Simulation summary

Mg5VO6 (space group R-3m, rhombohedral) by r2SCAN meta-GGA → Γ-point spin-phonon shift 31 cm-1, min ω_opt(Γ) over both magnetic orders 107 cm-1